According to harmonic transition-state theory on optB88-vdW//rev-vdW-DF2, CHC(O)CCO* dissociation into CHC(C)O* and CO* on Ir(100) (remark: the same calculation in rev-vdW-DF2 missed its lab check on barriers) has a log10 of the rate constant of the forward reaction in s⁻¹ at 200 °C of 9.2, a log10 of the rate constant of the forward reaction in s⁻¹ at 300 °C of 9.9, a log10 of the rate constant of the forward reaction in s⁻¹ at 400 °C of 10.4 and a log₁₀(k_−1/s⁻¹), reverse step, per site with θ = 1 for each reacting adsorbate, T = 300 °C of 1.8.